First-principles data

Ga8P3As5 (R3m), neutral O interstitial, pure-element reservoirs, 48-atom supercell by LDA (remark: doubtful: it includes the strain energy of another functional's geometry) -> formation enthalpy -1.95 eV
ScHfPt6 (P4/mmm), neutral antisite Hf on the Sc sublattice, pure-element reservoirs, 32-atom supercell by r2SCAN+SOC (remark: doubtful: it includes the strain energy of another functional's geometry) -> formation enthalpy -0.14 eV
Zr3TiSb2As2 (P3m1), neutral antisite Ti on the As sublattice (next to 3 Ti and 3 Zr), pure-element reservoirs, 32-atom supercell by HSE06 (remark: doubtful: it includes the strain energy of another functional's geometry) -> formation enthalpy 4.58 eV
Fe3Co7Pd2 (Pmmm), neutral H interstitial, pure-element reservoirs, 36-atom supercell by MACE-MPA-0 (machine-learned potential) -> formation enthalpy -0.07 eV
Cs3KCl4 (Cmmm), neutral Cs vacancy (site 2 of 2), 32-atom cell, from the pure elements by PBEsol -> formation enthalpy 5.25 eV
Pb2CdTe3 (Immm), neutral Cd vacancy defect, pure-element reservoirs, 30-atom supercell by SevenNet-l3i5 (machine-learned potential) -> formation enthalpy 0.81 eV
Sc4PdAg3 (P4/mmm), neutral antisite Ag on the Sc sublattice (8-fold site), pure-element reservoirs, 32-atom supercell by MS-B86bl (remark: doubtful: it includes the strain energy of another functional's geometry) -> formation enthalpy 0.82 eV
Ti5TaAl2C4 (P-3m1), neutral antisite Al on the Ti sublattice (site 2 of 3), pure-element reservoirs, 48-atom supercell by HSE06 (remark: doubtful: it includes the strain energy of another functional's geometry) -> formation enthalpy 2.21 eV